{"formula": "MgBe₃Se₄", "sg": "P4̄3m, #215", "xc": "rSCAN", "volume [Å3/atom]": 19.3}